Simulation summary

Formula, System, Theory, Remark, Result
"thermal ALD of RuAl on Al-terminated RuAl(100) from Ru(Me-amd)2(CO)2, then Al(CH3)3", "doses: 10 Pa for 2 s then 100 Pa for 10 s, with 5 s purges, Me-amd: N,N'-dimethylacetamidinate", a mean-field microkinetic model on optB88-vdW//rev-vdW-DF2 (worse than guessing on published processes), "this model missed its lab check; depends on steps whose barriers are unknown; growth from the precursor alone may be false; the precursor already loosens a ligand as it lands; the model has no sink for the precursor's carbon, so any that stays limits growth; no growth of RuAl, with solid C favoured; that may be false, as this functional puts deposition too far uphill", net growth per cycle of aluminum at a deposition temperature of 100 °C 0.00 atoms/nm²; net growth per cycle of ruthenium at a deposition temperature of 100 °C 0.00 atoms/nm²
"thermal ALD of Al3Sc on Al/Sc-terminated Al3Sc(111) from Sc(N(CH3)2)3, then Al(C2H5)3", "doses: 10 Pa for 2 s then 100 Pa for 10 s, with 5 s purges", a mean-field microkinetic model on r2SCAN+rVV10//rev-vdW-DF2 (worse than guessing on published processes), "this model missed its lab check; growth from the precursor alone may be false; the model has no sink for the precursor's carbon, so any that stays limits growth; saturation is unsure, as dense layers rebuild the surface; no growth of Al3Sc, with solid C favoured; that may be false, as this functional puts deposition too far uphill; the co-reactant alone keeps depositing its own metal", net growth per cycle of aluminum at a deposition temperature of 400 °C 0.77 atoms/nm²; net growth per cycle of scandium at a deposition temperature of 400 °C 0.00 atoms/nm²